First-principles data

formula  space group  method  result
triclinic Hf4As8O27  P1, no. 1  hybrid DFT (HSE06)  calculated band gap 4.27 eV
calcite-type MgCO3  -  hybrid DFT (HSE06)  calculated band gap 7.16 eV
monoclinic BeF2(110) slab  C2/m, no. 12  r2SCAN+rVV10  specific surface energy 0.17 J m⁻²
orthorhombic HfTiBC(010) slab  Cmcm, no. 63  DFT (r2SCAN)  r2SCAN molecular adsorption energy of NH3 -0.99 eV